Compound	Symmetry	System	Method	Magnetization M [μB/atom]
TiMnIrZn	-	film with its surfaces parallel to the (110) planes, approx. thickness 8 Å, Hf instead of the outermost Ti	r²SCAN	0.76
MnSnS₄	P2/m	atomically thin sheet, 3L	LDA	0.47